When the elementary step CH$_3$CH$_2$OH* → CH$_3$CH$_2$O* + H* on CH$_2$CHCH$_2$-covered Ru(0001) with 2.9 preadsorbed CH$_2$CHCH$_2$ per nm² (in-plane cell area 1.02 nm²) is calculated with r2SCAN+rVV10//rev-vdW-DF2 (remark: the same calculation in rev-vdW-DF2 missed its lab check on clean surfaces' barriers; it binds differently on the clean surface), the transition-state energy relative to that on the clean surface, both referenced to the gas phase is 0.02 eV.